First-principles data

formula  space group  method  electronic density of states near the Fermi level (within about 0.4 eV) [states/eV per atom]
AlAg6  #148  LAK  0.269